Computed values

## PdAl (P2_13, cubic), Ge substitutional on Al, 1 in 16
HSE06 results
remark: doubtful: it includes the strain energy of another functional's geometry
ΔE_sub: 0.81 eV

## Ba2CuGa7 (C222), Zn substituting for Ga (site 1 of 5), 1 in 21
PBEsol results
ΔE_sub: 0.31 eV

## L12 Pt3Sn, Al substitutional on Sn, 1 in 8
r2SCAN+SOC results
ΔE_sub: -1.42 eV

## Sc3VO7 (C222_1, orthorhombic), Sn substitutional on vanadium, 1 in 4
PBEsol results
ΔE_sub: 4.59 eV

## TaIr (Pmma, orthorhombic), Pb substitutional on Ir (site 2 of 2), 1 in 12
PBEsol results
ΔE_sub: 2.96 eV

## orthorhombic antimony sulfide, Se substitutional on S (3-fold site), 1 in 24
rev-vdW-DF2 results
remark: doubtful: it includes the strain energy of another functional's geometry
ΔE_sub: 0.20 eV

## KVCl6 (F-43m, cubic), Mo substitutional on vanadium, 1 in 4
LDA results
ΔE_sub: 0.72 eV

## WSTe, In substitutional on W (6-fold site) in a sheet, 1 in 12
HSE06 results
remark: doubtful: it includes the strain energy of another functional's geometry
ΔE_sub: 3.48 eV

## MgZrIn6 (P4/mmm), Cu substituting for Mg, 1 in 4
HSE06 results
ΔE_sub: 0.67 eV

## Rb2MgMnF6 (Fm-3m), Au substituting for Mg, 1 in 4
HSE06 results
ΔE_sub: 9.34 eV

## HgGeSb2 (I-42d), Si substituting for Ge, 1 in 10
r2SCAN results
ΔE_sub: 0.14 eV

## Cu2ZnSnSe4 (I-42m), Ru substituting for Cu, 1 in 8
r2SCAN results
ΔE_sub: 2.01 eV

## tetragonal perovskite cesium strontium chloride, I substitutional on Cl (2-fold site), 1 in 18
r2SCAN results
ΔE_sub: 1.09 eV

## AsP3, Pb substitutional on As in a sheet, 1 in 12
MACE-MPA-0 (machine-learned potential) results
ΔE_sub: 0.38 eV

## Ir3PtGe4 (Pm, monoclinic), Cu substitutional on Ir (site 1 of 3), 1 in 12
GAM results
ΔE_sub: 0.77 eV

## Sc2InAlN4 (Cmmm), Mg substituting for Al, 1 in 6
PBEsol results
ΔE_sub: 1.36 eV

## Hf2InN (P6_3/mmc, hexagonal), W substitutional on Hf, 1 in 16
vdW-DF2 results
remark: doubtful: it includes the strain energy of another functional's geometry
ΔE_sub: 2.69 eV

## YAlGe (I4/mmm), Cd substituting for Al, 1 in 10
HSE06 results
ΔE_sub: 0.30 eV

## B1 niobium monocarbide, Ba substitutional on Nb, 1 in 16
PBEsol results
remark: doubtful: two programs disagree under PBEsol
ΔE_sub: 8.67 eV

## UOS (P4/nmm), P substituting for S, 1 in 8
PBEsol results
ΔE_sub: 1.52 eV

## Ti3Ru (P4/mmm, tetragonal), Mg substitutional on Ti (14-fold site), 1 in 24
r2SCAN+SOC results
ΔE_sub: 0.65 eV

## Mo3Te4 (R-3, rhombohedral), Bi substitutional on Mo, 1 in 12
LDA results
remark: doubtful: it includes the strain energy of another functional's geometry
ΔE_sub: 2.87 eV

## tetragonal Fe2B (I4/mcm), Al substituting for B, 1 in 8
mBEEF results
remark: doubtful: it includes the strain energy of another functional's geometry
ΔE_sub: 1.60 eV

## Bi2InSb3Te9 (P3m1), Pb substituting for Bi (site 1 of 2), 1 in 6
SevenNet-l3i5+D3(BJ) (machine-learned potential) results
ΔE_sub: -0.09 eV

## Co2Al5 (P6_3/mmc, hexagonal), Ga substitutional on Al (next to 10 Al and 3 Co), 1 in 20
LDA results
remark: doubtful: it includes the strain energy of another functional's geometry
ΔE_sub: 0.27 eV

## HfZr2SnSe8 (P-3m1), V substituting for Sn, 1 in 4
rMS-RPBEl results
remark: doubtful: it includes the strain energy of another functional's geometry
ΔE_sub: -0.38 eV

## NbMo2CrN4 (P3m1, trigonal), F substitutional on N (next to 6 Mo), 1 in 16
LDA results
remark: doubtful: it includes the strain energy of another functional's geometry
ΔE_sub: 1.54 eV

## La2Ir4AlSn3 (P-4m2, tetragonal), Ge substitutional on Al, 1 in 4
PBEsol results
ΔE_sub: 0.22 eV

## IrSn2 (Fm-3m, cubic), Sb substitutional on Sn, 1 in 16
PET-OMAD-S (machine-learned potential) results
ΔE_sub: 0.17 eV

## silver aluminium sulfide (AgAlS2) (Pna2_1, orthorhombic), Cl substitutional on S (site 2 of 2), 1 in 16
r2SCAN+D3(BJ) results
ΔE_sub: 2.15 eV

## CaPd3Si2 (Imm2, orthorhombic), Ta substitutional on Ca (site 2 of 2), 1 in 6
r2SCAN results
ΔE_sub: 3.61 eV

## WMoRhAl5 (P4/mmm, tetragonal), Zn substitutional on Al (next to 6 Al, 2 Mo, 2 Rh and 2 W), 1 in 20
r2SCAN+SOC results
remark: doubtful: it includes the strain energy of another functional's geometry
ΔE_sub: 0.67 eV